ωB97M-V//ωB97X-D3(BJ) run on gas-phase dissociation CoCp(CO)(NH3)⁻ (in loosely held pieces) → CoCp(NH3)⁻ (as loosely held pieces) + CO (remark: not checked against measurements; spin-contaminated; a structure keeps a stray imaginary mode) finished: ΔE_diss(0 K) = 2.03 eV
scalar-relativistic r²SCAN run on pair of neutral C and Re atoms in vacuum, lowest electronic state found, spin-unrestricted (remark: spin-contaminated, so the true ground state's may differ) finished: twice the total spin projection (2S_z) at 0.9 Å = 1